DFT results

## Nb2NiOs5 in Pmmn
DFT-r2SCAN results
formation enthalpy: -0.13 eV atom⁻¹

## Li5InO4 in Fmmm
DFT-r2SCAN results
formation enthalpy: -1.86 eV atom⁻¹

## MgNiO3 in R-3, spin-paired calculation
DFT-r2SCAN results
formation enthalpy: -1.74 eV atom⁻¹

## alpha-lead tin fluoride in P4/nmm
r2SCAN+rVV10 results
formation enthalpy: -2.53 eV atom⁻¹